Calculated properties

We ran r²SCAN+rVV10 on TaAu2 (P6/mmm) and found that its bulk elastic modulus is 218 GPa.
When RuP4 (C2/c) (temperature: 600, bands: hse06, carriers: holes, doping: 19) is calculated with derived from AMSET without the carriers' screening of phonons (r²SCAN's bands fitted to HSE06's, with spin-orbit coupling), and from the phonons' Boltzmann equation (r²SCAN), the peak p-type ZT at 600 K with the lattice thermal conductivity scaled from 300 K is 0.3.
We ran r²SCANh on ZnTiMoO6 (P-421m) and found that its net magnetic moment μ is 0.00 μB per atom.
When Li13Mg3Pd5Ge5Te3 (R3m) is calculated with PBEsol, the V/N is 16.6 Å3/atom.